First-principles data

Compound & Method & Remark & Upper limit to log₁₀ k at 100 °C (high-pressure limit, k in cm³ molecule⁻¹ s⁻¹) & Upper limit to log₁₀ k at 200 °C (high-pressure limit, k in cm³ molecule⁻¹ s⁻¹) & Upper limit to log₁₀ k at 300 °C (high-pressure limit, k in cm³ molecule⁻¹ s⁻¹) & Upper limit to log₁₀ k at 400 °C (high-pressure limit, k in cm³ molecule⁻¹ s⁻¹) \\
\hline
gas-phase reaction Mo(NH$_{2}$)$_{2}$Cl$_{2}$ + NH$_{3}$ → Mo(NH$_{2}$)$_{3}$Cl + HCl & collision-limit rate theory on r2SCAN-D4//ωB97X-D3(BJ) & the same calculation in ωB97M-V missed its lab check on rates; no saddle was found, and the real rate may be far lower; the pair may be trapped as a complex & -20.5 & -18.1 & -16.5 & -15.4 \\
the gas-phase abstraction Si(CH3)3(N(CH3)2) + Br → Si(CH2)(CH3)2(N(CH3)2) + HBr & collision-limit rate theory on ωB97M-V//ωB97X-D3(BJ) & no saddle was found, and the real rate may be far lower & -17.0 & -15.1 & -13.7 & -12.8 \\
the gas-phase protolysis ZrH3Cl + H2 → ZrH4 + HCl & collision-limit rate theory on ωB97M-V//ωB97X-D3(BJ) & this method missed its lab check on rates; no saddle was found, and the real rate may be far lower & -38.2 & -32.0 & -28.0 & -25.1 \\
gas-phase reaction ScCl$_{3}$ + CH$_{3}$CH$_{2}$OH → Sc(CH$_{3}$CH$_{2}$O)Cl$_{2}$ + HCl & collision-limit rate theory on PW6B95-D3(BJ)//ωB97X-D3(BJ) & the same calculation in ωB97M-V missed its lab check on rates; no saddle was found, and the real rate may be far lower; the pair may be trapped as a complex & -10.7 & -10.5 & -10.3 & -10.2 \\
WOF$_{4}$ + Al(CH$_{3}$)$_{2}$Cl → WOClF$_{3}$ + Al(CH$_{3}$)$_{2}$F (gas-phase ligand exchange) & collision-limit rate theory on PW6B95-D3(BJ)//ωB97X-D3(BJ) & not checked against measurements; no saddle was found, and the real rate may be far lower; a second search found a slower path, over a saddle & -9.6 & -9.6 & -9.5 & -9.5 \\
HfH$_{3}$I + SiH$_{4}$ → HfH$_{4}$ + SiH$_{3}$I (gas-phase ligand exchange) & collision-limit rate theory on ωB97M-V//ωB97X-D3(BJ) & not checked against measurements; no saddle was found, and the real rate may be far lower & -27.2 & -23.4 & -21.0 & -19.2 \\
NbHF$_{4}$ + AlH$_{3}$ → NbH$_{2}$F$_{3}$ + AlH$_{2}$F (gas-phase ligand exchange) & collision-limit rate theory on PBE0-D3(BJ)//ωB97X-D3(BJ) & not checked against measurements; no saddle was found, and the real rate may be far lower; the pair may be trapped as a complex & -9.4 & -9.3 & -9.3 & -9.2 \\
the gas-phase oxidative addition Rh(C2H4)Cp + PH3 → RhH(C2H4)(PH2)Cp & collision theory for hard spheres 5 Å across & not checked against measurements; no saddle was found, and the real rate may be far lower; may be far slower at low pressure & -9.4 & -9.3 & -9.3 & -9.3 \\
formation of Mo(SiBrCl$_{2}$)Br$_{3}$ from MoBr$_{4}$ and SiCl$_{2}$ via gas-phase insertion & collision theory for hard spheres 5 Å across & not checked against measurements; no saddle was found, and the real rate may be far lower; one step's saddle wasn't found in DFT; may be far slower at low pressure & -9.6 & -9.6 & -9.5 & -9.5 \\
the gas-phase ligand exchange IrCl(CO)3 + Al(N(CH3)2)3 → Ir(N(CH3)2)(CO)3 + Al(N(CH3)2)2Cl & collision-limit rate theory on ωB97M-V//ωB97X-D3(BJ) & not checked against measurements; no saddle was found, and the real rate may be far lower; the pair may be trapped as a complex & -12.0 & -11.4 & -10.9 & -10.6 \\